DFT results

r2SCAN+rVV10 gives rhombohedral thallium bismuth cadmium telluride TlBiCd$_{3}$Te$_{5}$ in No. 160 a calculated E$_{g}$ of 0.94 eV.